DFT results

formula, system, method, remark, result
vacant O site in amorphous In–Ga–Zn oxide (In:Ga:Zn = 1:4:1), 174-atom sample no. 3, r²SCAN + transition-state theory, a learned potential made the glass; not checked against measurements, "log10 of the defect's diffusivity in cm²/s (at 100 °C, Fermi level at the conduction band minimum, with trapping at charge 0) -20.9; log10 of the defect's diffusivity in cm²/s (at 200 °C, Fermi level at the conduction band minimum, with trapping at charge 0) -16.4; log10 of the defect's diffusivity in cm²/s (at 300 °C, Fermi level at the conduction band minimum, with trapping at charge 0) -13.5; log10 of the defect's diffusivity in cm²/s (at 400 °C, Fermi level at the conduction band minimum, with trapping at charge 0) -11.5"
H_i in a-In-Ga-Zn-O (In:Ga:Zn = 2:2:1), 168-atom sample no. 1, r²SCAN + transition-state theory, "a learned potential made the glass; the activation energy is too high, to judge by measurements", "log10 of the defect's diffusivity in cm²/s (charge +1, at 100 °C) -18.4; log10 of the defect's diffusivity in cm²/s (charge +1, at 200 °C) -14.7; log10 of the defect's diffusivity in cm²/s (charge +1, at 300 °C) -12.3; log10 of the defect's diffusivity in cm²/s (charge +1, at 400 °C) -10.6"
O-site vacancy in a low-density amorphous InGaZnO₄ model (5.24 g/cm³), 168-atom sample no. 2, HSE06 + transition-state theory with r²SCAN prefactors, a learned potential made the glass; not checked against measurements, "log10 of the defect's diffusivity in cm²/s (at 100 °C, Fermi level at the conduction band minimum, with trapping at charge 0) -25.4; log10 of the defect's diffusivity in cm²/s (at 200 °C, Fermi level at the conduction band minimum, with trapping at charge 0) -20.3; log10 of the defect's diffusivity in cm²/s (at 300 °C, Fermi level at the conduction band minimum, with trapping at charge 0) -17.1; log10 of the defect's diffusivity in cm²/s (at 400 °C, Fermi level at the conduction band minimum, with trapping at charge 0) -14.9"
oxygen vacancy in amorphous In–Ga–O (In:Ga = 1:2), 180-atom sample no. 6, HSE06 + transition-state theory with r²SCAN prefactors, a learned potential made the glass; not checked against measurements; corrected for the glass's own relaxation, "log10 of the defect's diffusivity in cm²/s (at 100 °C, Fermi level at the conduction band minimum, with trapping at charge 0) -22.2; log10 of the defect's diffusivity in cm²/s (at 200 °C, Fermi level at the conduction band minimum, with trapping at charge 0) -17.6; log10 of the defect's diffusivity in cm²/s (at 300 °C, Fermi level at the conduction band minimum, with trapping at charge 0) -14.7; log10 of the defect's diffusivity in cm²/s (at 400 °C, Fermi level at the conduction band minimum, with trapping at charge 0) -12.6"
oxygen vacancy in amorphous In–Ga–O (In:Ga = 1:1), 180-atom sample no. 8, HSE06 + transition-state theory with r²SCAN prefactors, a learned potential made the glass; not checked against measurements, "log10 of the defect's diffusivity in cm²/s (charge +2, at 100 °C) -23.6; log10 of the defect's diffusivity in cm²/s (charge +2, at 200 °C) -18.8; log10 of the defect's diffusivity in cm²/s (charge +2, at 300 °C) -15.7; log10 of the defect's diffusivity in cm²/s (charge +2, at 400 °C) -13.5"
H interstitial in amorphous In-Zn-O (In:Zn = 5:1), 174-atom sample no. 3, HSE06 (relaxed in HSE06) + transition-state theory with r²SCAN prefactors, "a learned potential made the glass; the activation energy is too high, to judge by measurements; corrected for the glass's own relaxation", "log10 of the defect's diffusivity in cm²/s (charge +1, at 100 °C) -16.1; log10 of the defect's diffusivity in cm²/s (charge +1, at 200 °C) -13.1; log10 of the defect's diffusivity in cm²/s (charge +1, at 300 °C) -11.1; log10 of the defect's diffusivity in cm²/s (charge +1, at 400 °C) -9.8"
H interstitial in amorphous Ga-Zn-O (Ga:Zn = 2:1), 168-atom sample no. 3, HSE06 + transition-state theory with r²SCAN prefactors, "a learned potential made the glass; the activation energy is too high, to judge by measurements", "log10 of the defect's diffusivity in cm²/s (charge +1, at 100 °C) -19.0; log10 of the defect's diffusivity in cm²/s (charge +1, at 200 °C) -15.4; log10 of the defect's diffusivity in cm²/s (charge +1, at 300 °C) -13.0; log10 of the defect's diffusivity in cm²/s (charge +1, at 400 °C) -11.3"
oxygen vacancy in amorphous Ga–Zn–O (Ga:Zn = 5:1), 174-atom sample no. 2, HISS + transition-state theory with r²SCAN prefactors, a learned potential made the glass; not checked against measurements, "log10 of the defect's diffusivity in cm²/s (charge +2, at 100 °C) -27.9; log10 of the defect's diffusivity in cm²/s (charge +2, at 200 °C) -22.1; log10 of the defect's diffusivity in cm²/s (charge +2, at 300 °C) -18.2; log10 of the defect's diffusivity in cm²/s (charge +2, at 400 °C) -15.5"
oxygen vacancy in amorphous In–Zn–O (In:Zn = 1:2), 156-atom sample no. 6, r²SCAN + transition-state theory, a learned potential made the glass; not checked against measurements, "log10 of the defect's diffusivity in cm²/s (at 400 °C, Fermi level at the conduction band minimum, with trapping at charge 0) -10.3"
H interstitial in amorphous Ga-Zn-O (Ga:Zn = 1:5), 150-atom sample no. 3, DD-PBE0 + transition-state theory with r²SCAN prefactors, "a learned potential made the glass; the activation energy is too high, to judge by measurements", "log10 of the defect's diffusivity in cm²/s (at 100 °C, Fermi level at the conduction band minimum, with trapping at charge -1) -15.2; log10 of the defect's diffusivity in cm²/s (at 200 °C, Fermi level at the conduction band minimum, with trapping at charge -1) -12.2; log10 of the defect's diffusivity in cm²/s (at 300 °C, Fermi level at the conduction band minimum, with trapping at charge -1) -10.4; log10 of the defect's diffusivity in cm²/s (at 400 °C, Fermi level at the conduction band minimum, with trapping at charge -1) -9.1"
vacant O site in amorphous In–Ga–Zn oxide (In:Ga:Zn = 2:3:1), 174-atom sample no. 1, HISS + transition-state theory with r²SCAN prefactors, a learned potential made the glass; not checked against measurements, "log10 of the defect's diffusivity in cm²/s (charge +2, at 100 °C) -22.8; log10 of the defect's diffusivity in cm²/s (charge +2, at 200 °C) -18.1; log10 of the defect's diffusivity in cm²/s (charge +2, at 300 °C) -15.1; log10 of the defect's diffusivity in cm²/s (charge +2, at 400 °C) -13.0"
oxygen vacancy in amorphous In–Ga–O (In:Ga = 3:1), 180-atom sample no. 3, DD-PBE0 + transition-state theory with r²SCAN prefactors, a learned potential made the glass; not checked against measurements, "log10 of the defect's diffusivity in cm²/s (at 200 °C, Fermi level at the conduction band minimum, with trapping at charge 0) -14.9; log10 of the defect's diffusivity in cm²/s (at 300 °C, Fermi level at the conduction band minimum, with trapping at charge 0) -12.5"
oxygen vacancy in amorphous In–Zn–O (In:Zn = 2:1), 168-atom sample no. 3, HSE06 (relaxed in HSE06) + transition-state theory with r²SCAN prefactors, a learned potential made the glass; not checked against measurements; corrected for the glass's own relaxation; a lower path may be missing, "log10 of the defect's diffusivity in cm²/s (charge +2, at 100 °C) -16.1; log10 of the defect's diffusivity in cm²/s (charge +2, at 200 °C) -12.7; log10 of the defect's diffusivity in cm²/s (charge +2, at 300 °C) -10.6; log10 of the defect's diffusivity in cm²/s (charge +2, at 400 °C) -9.2"
an O vacancy in amorphous In-Ga-Zn oxide (In:Ga:Zn = 2:1:2), 161-atom sample no. 5, DD-PBE0 + transition-state theory with r²SCAN prefactors, a learned potential made the glass; not checked against measurements; corrected for the glass's own relaxation, "log10 of the defect's diffusivity in cm²/s (at 100 °C, Fermi level at the conduction band minimum, with trapping at charge 0) -22.5; log10 of the defect's diffusivity in cm²/s (at 200 °C, Fermi level at the conduction band minimum, with trapping at charge 0) -18.2; log10 of the defect's diffusivity in cm²/s (at 300 °C, Fermi level at the conduction band minimum, with trapping at charge 0) -15.5; log10 of the defect's diffusivity in cm²/s (at 400 °C, Fermi level at the conduction band minimum, with trapping at charge 0) -13.6"
vacant O site in amorphous In–Ga–Zn oxide (In:Ga:Zn = 1:1:4), mean over samples, r²SCAN + transition-state theory, a learned potential made the glass; not checked against measurements, "log10 of the defect's diffusivity in cm²/s (charge +2, at 100 °C) -19.8; log10 of the defect's diffusivity in cm²/s (charge +2, at 200 °C) -15.9; log10 of the defect's diffusivity in cm²/s (charge +2, at 300 °C) -13.3; log10 of the defect's diffusivity in cm²/s (charge +2, at 400 °C) -11.4"
vacant O site in amorphous In–Ga–Zn oxide (In:Ga:Zn = 3:2:1), 174-atom sample no. 7, r²SCAN + transition-state theory, a learned potential made the glass; not checked against measurements, "log10 of the defect's diffusivity in cm²/s (at 100 °C, Fermi level at the conduction band minimum, with trapping at charge 0) -15.9; log10 of the defect's diffusivity in cm²/s (at 200 °C, Fermi level at the conduction band minimum, with trapping at charge 0) -12.9; log10 of the defect's diffusivity in cm²/s (at 300 °C, Fermi level at the conduction band minimum, with trapping at charge 0) -10.9; log10 of the defect's diffusivity in cm²/s (at 400 °C, Fermi level at the conduction band minimum, with trapping at charge 0) -9.6"
interstitial H in amorphous In-Ga-Zn oxide (In:Ga:Zn = 2:1:1), 171-atom sample no. 5, r²SCAN + transition-state theory, "a learned potential made the glass; the activation energy is too high, to judge by measurements", "log10 of the defect's diffusivity in cm²/s (charge +1, at 100 °C) -21.9; log10 of the defect's diffusivity in cm²/s (charge +1, at 200 °C) -17.5; log10 of the defect's diffusivity in cm²/s (charge +1, at 300 °C) -14.7; log10 of the defect's diffusivity in cm²/s (charge +1, at 400 °C) -12.7"
interstitial H in amorphous In-Ga-Zn oxide (In:Ga:Zn = 2:1:3), mean over samples, r²SCAN + transition-state theory, "a learned potential made the glass; the activation energy is too high, to judge by measurements", "log10 of the defect's diffusivity in cm²/s (at 100 °C, Fermi level at the conduction band minimum, with trapping at charge -1) -18.3; log10 of the defect's diffusivity in cm²/s (at 200 °C, Fermi level at the conduction band minimum, with trapping at charge -1) -14.7; log10 of the defect's diffusivity in cm²/s (at 300 °C, Fermi level at the conduction band minimum, with trapping at charge -1) -12.4; log10 of the defect's diffusivity in cm²/s (at 400 °C, Fermi level at the conduction band minimum, with trapping at charge -1) -10.8"
an O vacancy in amorphous Ga2O3, 180-atom sample no. 1, HISS + transition-state theory with r²SCAN prefactors, a learned potential made the glass; not checked against measurements; the highest saddle's energy is only estimated, "log10 of the defect's diffusivity in cm²/s (charge +2, at 100 °C) -29.4; log10 of the defect's diffusivity in cm²/s (charge +2, at 200 °C) -23.3; log10 of the defect's diffusivity in cm²/s (charge +2, at 300 °C) -19.3; log10 of the defect's diffusivity in cm²/s (charge +2, at 400 °C) -16.4"
oxygen vacancy in amorphous Ga–Zn–O (Ga:Zn = 1:2), 156-atom sample no. 4, HISS + transition-state theory with r²SCAN prefactors, a learned potential made the glass; not checked against measurements; the highest saddle's energy is only estimated, "log10 of the defect's diffusivity in cm²/s (at 100 °C, Fermi level at the conduction band minimum, with trapping at charge 0) -37.2; log10 of the defect's diffusivity in cm²/s (at 200 °C, Fermi level at the conduction band minimum, with trapping at charge 0) -29.3; log10 of the defect's diffusivity in cm²/s (at 300 °C, Fermi level at the conduction band minimum, with trapping at charge 0) -24.2; log10 of the defect's diffusivity in cm²/s (at 400 °C, Fermi level at the conduction band minimum, with trapping at charge 0) -20.6"
interstitial H in amorphous In-Ga-Zn oxide (In:Ga:Zn = 1:3:2), mean over samples, HSE06 + transition-state theory with r²SCAN prefactors, "a learned potential made the glass; the activation energy is too high, to judge by measurements", "log10 of the defect's diffusivity in cm²/s (charge +1, at 100 °C) -19.0; log10 of the defect's diffusivity in cm²/s (charge +1, at 200 °C) -15.2; log10 of the defect's diffusivity in cm²/s (charge +1, at 300 °C) -12.8; log10 of the defect's diffusivity in cm²/s (charge +1, at 400 °C) -11.1"
interstitial H in amorphous In2O3, 180-atom sample no. 1, HSE06 (relaxed in HSE06) + transition-state theory with r²SCAN prefactors, "a learned potential made the glass; the activation energy is too high, to judge by measurements", "log10 of the defect's diffusivity in cm²/s (charge +1, at 100 °C) -16.4; log10 of the defect's diffusivity in cm²/s (charge +1, at 200 °C) -13.4; log10 of the defect's diffusivity in cm²/s (charge +1, at 300 °C) -11.4; log10 of the defect's diffusivity in cm²/s (charge +1, at 400 °C) -10.1"
oxygen vacancy in amorphous In–Ga–O (In:Ga = 1:5), 180-atom sample no. 7, HSE06 + transition-state theory with r²SCAN prefactors, a learned potential made the glass; not checked against measurements, "log10 of the defect's diffusivity in cm²/s (at 100 °C, Fermi level at the conduction band minimum, with trapping at charge 0) -19.8; log10 of the defect's diffusivity in cm²/s (at 200 °C, Fermi level at the conduction band minimum, with trapping at charge 0) -16.2; log10 of the defect's diffusivity in cm²/s (at 300 °C, Fermi level at the conduction band minimum, with trapping at charge 0) -13.9; log10 of the defect's diffusivity in cm²/s (at 400 °C, Fermi level at the conduction band minimum, with trapping at charge 0) -12.4"
H_i in a-In-Ga-Zn-O (In:Ga:Zn = 4:2:3), 168-atom sample no. 5, r²SCAN + transition-state theory, "a learned potential made the glass; the activation energy is too high, to judge by measurements", "log10 of the defect's diffusivity in cm²/s (charge +1, at 100 °C) -20.1; log10 of the defect's diffusivity in cm²/s (charge +1, at 200 °C) -15.8; log10 of the defect's diffusivity in cm²/s (charge +1, at 300 °C) -13.1; log10 of the defect's diffusivity in cm²/s (charge +1, at 400 °C) -11.1"